Computed values

According to r²SCAN, the (10-10) surface of Hf2GeC (P63/mmc) has an E_surf of 1.81 J m-2.

At the DD-r2SCANH with spin-orbit coupling level, Li5InSe4 (P21/m) shows a DD-r2SCANH minimum direct gap minus fundamental gap of 0.00 eV.

According to r²SCAN, the (1-20) face of barium hafnium iridium oxide (BaHf7IrO16) (P1, triclinic) has an E_surf of 1.11 J m-2.

According to r²SCAN, the (0001) face of yttrium zinc phosphide (YZn3P3) (P6_3/mmc, hexagonal) (remark: may be polar) has an E_surf of 0.74 J m-2.